{"compound": "Ge5SSeTe3", "space_group": "I4mm", "method": "PBE", "conduction-band effective mass [mₑ]": 0.45}